First-principles data

Task: estimate the rev-vdW-DF2 result for CH2OH adsorbed on Mo(110) precovered with 10.7 F per nm² (1.12 nm² cell) (remark: the layer rearranges into a higher form than its reference, and a lower one may exist; the layer has a lower arrangement that the search missed).
Answer: minimum adsorbate–surface C–Mo distance 2.39 angstrom, minimum adsorbate–surface O–Mo distance 2.17 angstrom, d(C–H) in the adsorbate 1.10 angstrom, d(C–O) in the adsorbate 1.46 angstrom and d(O–H) in the adsorbate 0.99 angstrom